| formula | symmetry | method | result | experimental value |
|---|---|---|---|---|
| perovskite GdScO3 | - | r²SCAN | spin moment per Gd atom 6.69 μ_B | - |
| GdAlO3 perovskite | Pnma, orthorhombic | r2SCANh | spin moment per Gd atom 6.88 μ_B | ordered moment = 6.1 μB (for Gd, below 0.83 of the Néel temperature, neutron diffraction) |
| hcp Gd | P63/mmc | HSEsol | spin moment per Gd atom 7.54 μ_B | ordered moment = 6.44 μB (single crystal, for Gd, local 4f moment by spin density integration, below saturation at unstated measurement temperature, excludes conduction electron polarization, polarized neutron diffraction) |
| green phase BaGd2CuO5 | - | r²SCAN | spin moment per Gd atom 6.87 μ_B; spin moment per Cu atom 0.62 μ_B | - |
| Gd2O3 | Ia-3 | HSEsol | spin moment per Gd atom 6.87 μ_B | - |
| monoclinic GdCd4O(BO3)3 | Cm, monoclinic | GGA-PBEsol | spin moment per Gd atom 6.77 μ_B | - |
| tetragonal GdRh2Si2 | I4/mmm, tetragonal | GGA-PBE | spin moment per Gd atom 7.02 μ_B | - |
| orthorhombic CsGdZnTe3 | Cmcm, orthorhombic | r2SCAN0 | spin moment per Gd atom 7.07 μ_B | - |
| Ba2GdInTe5 | Cmc21 | PBE0 | spin moment per Gd atom 7.04 μ_B | - |
| tetragonal Gd2CuO4 | I4/mmm, tetragonal | revPBE | spin moment per Gd atom 6.79 μ_B; spin moment per Cu atom 0.00 μ_B | - |
| hexagonal GdRu2 | P63/mmc, hexagonal | PBE+D3 | spin moment per Gd atom 6.98 μ_B; spin moment per Ru atom 0.16 μ_B | - |
| GdMnO3 | Pnma | r2SCAN+D3 | spin moment per Gd atom 6.85 μ_B; spin moment per Mn atom 3.27 μ_B | - |